First-principles data

Compound & Functional & Remark & Electronic dielectric constant & Static dielectric constant \\
\hline
56.8Al$_{2}$O$_{3}$–30.5SiO$_{2}$–12.7Bi$_{2}$O$_{3}$ glass (mol%) & r2SCAN+rVV10 & a learned potential made the glass & 3.11 & 10.9 \\